[r2SCAN meta-GGA] Ba2FeO6Ta in P4/mmm, #123, -4.5% uniaxial deformation along [110], cell otherwise fixed (remark: not the ground state): mean distance to the nearest neighbour = 2.120 Å, shortest distance from Ta to its first shell of neighbours = 1.967 Å, longest distance from Ta to its first shell of neighbours = 1.968 Å